Calculations on a substrate-free layer, 1.27 nm thick, parallel to the (111) plane of cubic cobalt monosilicide (P2_13) (20 atomic layers, unlike faces with the top one Co-terminated and cut 0.71 Å above the next Si layer) with PBEsol on rescaled r²SCAN geometries (remark: functionals differ widely on its moments) yield a density of states at the Fermi level of 0.628 states/(eV atom).
Calculations on the gas-phase dissociative electron attachment e⁻ + GaCpMe2 → GaMe2⁻ + Cp with B2GP-PLYP-D3(BJ)//ωB97X-D3(BJ) (remark: not checked against measurements) yield a thermochemical threshold energy at 0 K of 2.13 eV.